{"compound": "GaAlAs2 (P-4m2) with Zn on 3.12% of the Al sites (3.4×10²⁰ cm⁻³)", "system": "ordered alloy, periodic array of neutral dopants, at the undoped r2SCAN lattice, no spin-orbit coupling", "method": "DFT-r2SCAN", "remark": "the same calculation in HSE06 missed its lab check", "hole optical effective mass along c from the rigid bands of the pristine host at equal carrier density [m_0]": 0.465, "conductivity effective mass perpendicular to c for the undoped host with rigid bands at the same hole concentration [m_0]": 0.469}
{"compound": "amorphous phase of In-Ga-Zn-O with 3:1:2 cation stoichiometry", "system": "O atom (neighbours Zn at 1.95 Å (which has 4 O), In at 2.13 Å (5 O), In at 2.16 Å (5 O), In at 2.17 Å (6 O); 2.59 Å from the defect) at an O vacancy (charge 0; the missing O was bonded to 4 In; nearest metals In at 2.0 Å, In at 2.1 Å, In at 2.2 Å, In at 2.6 Å and Ga at 3.5 Å), spectral broadening 1 eV, measured ZnO peak used as the energy calibration standard", "method": "r²SCAN with half a core hole", "remark": "not checked against measurements; a learned potential made the glass; includes a lasting rearrangement of the glass", "O K-edge σ_abs at peak 1 of 4 [Mb]": 0.84, "O K-edge XANES peak height (absolute cross section, 2nd of 4 peaks) [Mb]": 0.73, "O K-edge XANES peak cross-section (peak 3 of 4) [Mb]": 0.97, "O K-edge absorption cross section at the 4th of 4 peaks [Mb]": 0.69}
{"compound": "amorphous phase of In-Ga-Zn-O with 1:1:2 cation stoichiometry", "system": "In atom (neighbours O at 2.07, 2.12, 2.15, 2.22, 2.26 and 2.52 Å; nearest metal Zn at 3.12 Å), quenched, defect-free, sample ID 8", "method": "LAK ΔSCF on r²SCAN geometries", "remark": "not checked against measurements; a learned potential made the glass", "indium 3d core-level binding energy minus its mean value in the film without defects [eV]": -0.05}
{"compound": "(2×1) Ge(100) with one hydrogen atom chemisorbed on each atom of the surface dimers", "system": "etch step (*Ge)2(*GeH)GeH + H2O(g) + H2O(g) → (*Ge)2GeH(OH) + *GeH2 + H2O(g) (H2O breaking the Ge-Ge dimer bond, with a second H2O as the proton's relay), simulation cell of 1.28 nm²", "method": "HSE06-D3(BJ)//r²SCAN+rVV10 with a ωB97M-V cluster correction", "remark": "r2SCAN+rVV10 missed its lab check on barriers", "Ea (from the adsorbed state) [eV]": 1.37, "maximum energy increase from any state to any later state along the reaction path, counting desorption [eV]": 1.37}
{"compound": "TiN(111) with a complete NH monolayer at the would-be N positions", "system": "Cl atom (in BCl2; bonded to B; accepting 2 H bonds from N; one of 2 alike) of the adsorbed product of the step N-H* + BCl3 → N-BCl2* + HCl, at a coverage of 1.08/nm²", "method": "RPBE ΔSCF on r²SCAN+rVV10 geometries", "remark": "not checked against measurements; an idealized termination; the product may have lower forms; the hole is probably overscreened in this small cell", "BE(Cl 2p3/2) + Φ(adsorbate-free surface) − BE(Cl 2p3/2, Cl bonded to B in BCl3 gas) [eV]": -4.23}
{"compound": "uncovered (110) face of molybdenum", "system": "band of the C-O stretch of O bonded to C and three Mo (one mode per cell) at the reacting site after the step W(CO)6 → W(CO)5* + CO*, in-plane cell area of 1.1 nm²", "method": "rev-vdW-DF2", "remark": "the product may have lower forms", "mean bond distance of the stretching bonds [Å]": 1.355}
{"compound": "C", "space_group": "Fd-3m", "system": "Ir on C's site, charge -1, no free-carrier scattering, 1e20 defects/cm³", "method": "r²SCAN + T-matrix and Boltzmann transport", "remark": "this method missed its lab check on dopants that give free carriers", "mean defect-induced phonon scattering rate at 4 THz [ns⁻¹]": 190, "mean defect-induced phonon scattering rate at 6 THz [ns⁻¹]": 180, "mean defect-induced phonon scattering rate at 8 THz [ns⁻¹]": 79, "mean defect-induced phonon scattering rate at 12 THz [ns⁻¹]": 130, "mean defect-induced phonon scattering rate at 16 THz [ns⁻¹]": 170, "mean defect-induced phonon scattering rate at 24 THz [ns⁻¹]": 130}
{"compound": "the reaction Al(C2H5)3Cl* → Al(C2H5)3* + Cl* on Al/Cu-terminated θ-CuAl2(101)", "method": "optB88-vdW//rev-vdW-DF2", "remark": "this method puts whole depositions too far uphill", "reaction energy with each species adsorbed separately [eV]": -0.26}